WSnS2Se2 [R3m] (at 3 GPa) was studied in DFT (LDA), where its density of states within about 0.2 eV of the Fermi level equals 0.219 states/eV per atom.

Within rSCAN, Co4Fe3Pd [P-6m2] is found to have a density of states within about 0.2 eV of the Fermi level of 1.092 states/eV per atom, a spin polarisation near the Fermi level of -76.96 % and a largest spin moment on one atom of 2.872 μB.

scandium copper germanide (Sc2Cu6Ge) [C2/m] (-1.5% uniaxial strain along [100]) was studied in DFT (r2SCAN), where its density of states within about 0.2 eV of the Fermi level equals 0.475 states/eV per atom and its uniaxial stress, positive in tension equals -2.627 GPa.

Within hybrid DFT (HSE06), lanthanum niobium phosphide (LaNbP2) [R-3m] is found to have a density of states within about 0.2 eV of the Fermi level of 0.284 states/eV per atom and a mean Fermi velocity of 5.125 10⁵ m/s.